First-principles data

- Al3 As4 In3 P2 in Cm, P = 1.5 GPa: GW (G0W0 from r²SCAN) theoretical VBM–CBM gap 1.84 eV
- C10H8I2N2Pt in C2/c, P = 0.5 GPa: HSE06+D3 theoretical VBM–CBM gap 2.52 eV
- C8H6N2O2Se4 in P-1, biaxially strained by +1.6% in the (100) plane, cell otherwise fixed: N12-SX theoretical VBM–CBM gap 1.38 eV
- As2 Sn2 Te5 in P-3m1: r²SCANh (remark: doubtful) theoretical VBM–CBM gap 0.42 eV
- InSbSe4 in C2/m, on the lattice of RhSbSe4: HSEsol theoretical VBM–CBM gap 0.00 eV
- dreyerite (BiVO4), -2.4% isotropic strain within the (001) plane: DFT-r2SCAN theoretical VBM–CBM gap 2.60 eV
- Ag1 Au2 In1 Sn2 in P-4m2: DFT-HSE06 theoretical VBM–CBM gap 0.00 eV
- MgZnSe2 in P4/mmm: DFT-PBEsol theoretical VBM–CBM gap 0.00 eV
- Al3 B5 N8 in P-6m2: rev-vdW-DF2 (remark: doubtful: this method may have relaxed the cell to another structure than the given one) theoretical VBM–CBM gap 0.00 eV
- Fe1 Ir1 Ta2 V4 in Pm, +0.5% strain applied along the [010] axis: DFT-HSE06 theoretical VBM–CBM gap 0.00 eV
- In1 Nb1 S3 in P2_1/m, biaxially strained by +1% in the (100) plane, cell otherwise fixed: r²SCAN+D3(BJ) theoretical VBM–CBM gap 0.00 eV
- Fr2 H6 Ti1 in P-3m1: DFT (LDA) theoretical VBM–CBM gap 0.97 eV
- ScGeTe4 in Cmc21, at 3 GPa: v2-sregTM theoretical VBM–CBM gap 0.00 eV
- Hf3 N6 Ta2 V1 in P3m1: TM (remark: doubtful) theoretical VBM–CBM gap 0.00 eV
- NaS2TaO7 in Cmcm: HSE06+D3(BJ) theoretical VBM–CBM gap 3.96 eV
- Al1 O6 Sr2 Ta1 in P4/mmm, starting from P4/mmm structure 2: RS-DDH theoretical VBM–CBM gap 2.97 eV
- Pb2 Sc6 Sn1 Zn6 in C2/m: vdW-DF-cx theoretical VBM–CBM gap 0.00 eV
- V3Cr3Ge2 in R32, -0.8% biaxial strain in the (0001) plane: OFR2 theoretical VBM–CBM gap 0.00 eV
- Cu1 O1 in P4_2/mmc, +1.5% isotropic strain within the (110) plane: optB86b-vdW theoretical VBM–CBM gap 0.00 eV
- Ag1 Ba1 F1 Te1 in P4/nmm, in the unit cell of EuAgTeF: DFT-HSE06 theoretical VBM–CBM gap 2.44 eV
- F2 I1 La1 in R-3m, +3% isotropic strain within the (0001) plane: PBEsol+D3 theoretical VBM–CBM gap 2.93 eV
- Ti5Al2C3 MAX phase, +2% isotropic strain within the (11-20) plane: DFT-r2SCAN theoretical VBM–CBM gap 0.00 eV
- Pb5ZnSe6 in C2/m: r²SCAN+rVV10 theoretical VBM–CBM gap 0.88 eV
- Al5 Ga1 In1 P7 in R3m, +2% isotropic strain within the (0001) plane: revPBE0 theoretical VBM–CBM gap 2.75 eV
- Ge1 Pt1 Ti1 in P2_1/m: DFT (LDA) theoretical VBM–CBM gap 0.00 eV
- La2PbHfO6 in R3: r²SCANh theoretical VBM–CBM gap 4.09 eV
- Ba3 O9 Te2 in R-3m: DFT-r2SCAN theoretical VBM–CBM gap 0.57 eV
- Sb2 Se2 Te1 in R3m, shear strain of +2.25% between the [11-20] and [1-100] directions: r²SCAN+D4 theoretical VBM–CBM gap 0.51 eV
- Heusler Mn2VAl: MVS (remark: doubtful) theoretical VBM–CBM gap 0.00 eV
- Mg2 S4 Sn1 in I-42m: B1WC theoretical VBM–CBM gap 3.59 eV [expt.: Mg2 S4 Sn1 (orthorhombic, Pnma): band gap 2.05 eV (approximate)]
- C2 Gd1 in C2/c: HSE12s theoretical VBM–CBM gap 0.00 eV
- Al3 Ga2 Ni1 Sc3 in P-62m: TM theoretical VBM–CBM gap 0.00 eV